Calculations on the gas-phase protolysis MoF5 + H2O2 → Mo(OOH)F4 + HF with transition-state theory with Eckart tunneling on r2SCAN-D4//ωB97X-D3(BJ) (remark: the same calculation in ωB97M-V missed its lab check on rates) yield a log10 of the rate constant in cm³ molecule⁻¹ s⁻¹ (100 °C, high-pressure limit) of -11.9, a log10 of the rate constant in cm³ molecule⁻¹ s⁻¹ (200 °C, high-pressure limit) of -12.5, a log10 of the rate constant in cm³ molecule⁻¹ s⁻¹ (300 °C, high-pressure limit) of -12.8 and a log10 of the rate constant in cm³ molecule⁻¹ s⁻¹ (400 °C, high-pressure limit) of -13.0.
Calculations on the gas-phase protolysis MnCp2 + CH3OH → Mn(CH3O)Cp + CpH with transition-state theory with Eckart tunneling on ωB97M-V//ωB97X-D3(BJ) (remark: this method missed its lab check on rates; a ground state's spin is unsure) yield a log10 of the rate constant in cm³ molecule⁻¹ s⁻¹ (100 °C, high-pressure limit) of -18.6, a log10 of the rate constant in cm³ molecule⁻¹ s⁻¹ (200 °C, high-pressure limit) of -17.5, a log10 of the rate constant in cm³ molecule⁻¹ s⁻¹ (300 °C, high-pressure limit) of -16.9 and a log10 of the rate constant in cm³ molecule⁻¹ s⁻¹ (400 °C, high-pressure limit) of -16.3.